Calculated properties

formula; symmetry; functional; electron effective mass [electron masses]
NaMgMn2O4; P-1; r2SCAN+U; 3.20
PuPS4; P-1; r2SCAN+rVV10; 8.10
SrCa2ZnSe4; Cmcm; r2SCAN+rVV10; 0.40
ordered LaBr0.5Cl2.5; Pm; r2SCAN+rVV10; 39.00
Zr2Pd2InBi; I-42d; r2SCAN; 0.60
CuZn2GaS4; I-42m; r2SCAN; 0.20
La2SnI8; C2/m; r2SCAN+rVV10; 2.00
Fr2AgAlF6; Fm-3m; r2SCAN; 0.53
Tl2BiInCl6; R3; r2SCAN+rVV10; 1.30
C30H18N4; P-1; r2SCAN+rVV10; 3.80
RbGe2Br5; Cmcm; r2SCAN+rVV10; 0.23
CuCoTeO6; Pc; r2SCAN+U; 5.20
NaBaB5O9; P2_1/c; r2SCAN; 0.73
Li12PuN6; R-3; r2SCAN; 14.00
C5H10Br2O2; P2_1/c; r2SCAN+rVV10; 2.90
BaCaMgAs2; Cmc2_1; r2SCAN+rVV10; 0.36
CdMn3I8; R-3m; r2SCAN+U+rVV10; 0.41
LiAcAsH; P4/nmm; r2SCAN; 0.35
La3Mo4O16F; P-1; r2SCAN; 9.20
BiPoCl; P3m1; r2SCAN+rVV10; 0.14
InVO2(SeO3)2; Pm; r2SCAN; 3.60
BaMoF6; R-3; r2SCAN+U; 35.00
Na2ReH9; Pnma; r2SCAN; 1.40
SrVF6; P-1; r2SCAN+U; 8.40
BaAgSb; P-6m2; r2SCAN+rVV10; 0.59
CuAs2; P2_1/c; r2SCAN; 0.23
MgS2O6F2; P-3; r2SCAN+rVV10; 0.60
Cs3KHg2Cl8; P-3m1; r2SCAN+rVV10; 0.66
BaHfF6; Cmme; r2SCAN; 7.70
C12H8Cl2N4Pd; P2_1/c; r2SCAN+rVV10; 5.00
Cd4OS3; Pmn2_1; r2SCAN; 0.15
BaZrMoN4; P2_1/m; r2SCAN; 1.30